Simulation summary

r²SCAN+rVV10 run on Fm-3m CaS(100) on Pm-3m ScF3(100) finished: interfacial work of separation = 0.868 J m⁻², shortest interatomic distance across the interface = 2.22 Å, interfacial dipole = -2.08 eV
r²SCAN+rVV10 run on P-3m1 TiS2(0001) on R-3m B6O(0001), fit 2 finished: interfacial work of separation = 1.52 J m⁻², shortest interatomic distance across the interface = 1.86 Å, interfacial dipole = 1.31 eV
r²SCAN+rVV10 run on tetragonal Sn(110)/orthorhombic Ni3B(001) interface finished: interfacial work of separation = 3.12 J m⁻², shortest interatomic distance across the interface = 2.46 Å, work function of Sn minus that of Ni3B = -0.299 eV
r²SCAN+rVV10 run on cubic NaCl(110)/cubic spinel ZnAl2S4(110) interface finished: interfacial work of separation = 0.472 J m⁻², shortest interatomic distance across the interface = 2.20 Å, interfacial dipole = -0.628 eV
r²SCAN+rVV10 run on In2Se3-up/PbI2 van der Waals heterostructure finished: interlayer binding energy = 10.1 meV Å⁻², interlayer spacing = 3.60 Å, interfacial dipole = 0.110 eV
r²SCAN+rVV10 run on monoclinic Y2GeO5(10-1)/hexagonal SrIn2P2(0001) interface finished: interfacial work of separation = 0.894 J m⁻², shortest interatomic distance across the interface = 2.19 Å, interfacial dipole = -0.188 eV
r²SCAN+rVV10 with HSE06 band edges run on tetragonal Ba2PbO4(001)/cubic BaSnO3(110) heterostructure, coincidence cell 3 finished: valence band offset of Ba2PbO4 with respect to BaSnO3 = 1.34 eV, conduction band offset of Ba2PbO4 with respect to BaSnO3 = 1.17 eV
r²SCAN+rVV10 with HSE06 band edges run on Fm-3m Ag(111) on Fm-3m K2Te(111) (remark: this method failed a lab check: a barrier's change between two metals on one substrate) finished: n-SBH = 0.922 eV, p-SBH = 1.86 eV
r2SCAN run on RaZnO2 (P3_121) finished: modulus of rigidity (G) = 37 GPa, E = 98 GPa
r²SCAN+rVV10 run on CsCl-type YAg(110)/rhombohedral InGaZnO4(11-20) interface finished: shortest interatomic distance across the interface = 2.09 Å, interfacial dipole = -0.511 eV
r²SCAN+rVV10 run on MgCl2/HfSSe van der Waals heterostructure finished: interlayer binding energy = 10.6 meV Å⁻², interlayer spacing = 3.50 Å, interfacial dipole = -0.0838 eV
r²SCAN+rVV10 with HSE06 band edges run on tetragonal HfSiS(001)/cubic Ge(100) (remark: this method failed a lab check: a barrier's change between two metals on one substrate) finished: n-SBH = 0.619 eV, p-SBH = 0.0520 eV